{"compound": "Al₈Cu₃Ir", "space_group": "No. 221", "method": "PBEsol", "K_0 [GPa]": 111}